DFT results

| Crystal | Space group | System | Theory | Remark | Result |
|---|---|---|---|---|---|
| rhombohedral Hf₂ZrN₂ | R-3m | - | r2SCAN+rVV10 | - | theoretical energy band gap 0.00 eV |
| triclinic BeZnSn₂Sb₃P | P1 | - | GW (G0W0@r2SCAN) | - | theoretical energy band gap 0.60 eV |
| cubic SrZrF₆ | Fm-3m | - | DD-RSH-CAM | - | theoretical direct band gap 14.08 eV |
| monoclinic In₂Ga₂N₃Sb | Pm | - | r²SCAN | - | ΔH_f -0.04 eV/atom |
| tetragonal Ti₄Ir | I4/m | - | r2SCAN+rVV10 | - | D(E) averaged from about 0.2 eV below to about 0.2 eV above E_F 1.215 states/eV per atom |
| monoclinic NaY₂AgSe₄ | P2/m | ε_[010] = -2%, uniaxial | HSE | - | average volume per atom 24.7 Å3/atom |
| triclinic CsRbHOCl | P1 | - | LDA | doubtful | orientationally averaged effective hole mass (harmonic average) 2.066 m₀ |
| trigonal Sr₃As₂ | P-3m1 | - | HSE | doubtful: it relaxed to a cell whose proportions differ from the given one's by over 8% | theoretical energy band gap 1.73 eV |